GGA-PBEsol gives Te grain-boundary diffusion in the Σ = 11 (113)[1-10] symmetric tilt GB of FCC Rh (remark: the same calculation in r2SCAN missed its lab check) a total activation energy for diffusion along [1-10] of 2.44 eV, a total activation energy for diffusion along [33-2] of 3.36 eV, an activation energy difference relative to bulk diffusion, along the easiest direction of -1.07 eV and a Qgb,min − Q_bulk + E_seg of -1.57 eV.
RPBE predicts that Ti diffusion along the (20-21)[1-210] symmetric tilt grain boundary in hcp Ru (remark: the same calculation in r2SCAN missed its lab check) has a total activation energy for diffusion along [1-210] of 2.94 eV, a total activation energy for diffusion along [10-1-4] of 4.22 eV, an activation energy difference relative to bulk diffusion, along the easiest direction of -1.79 eV and a Qgb,min − Q_bulk + E_seg of -2.26 eV.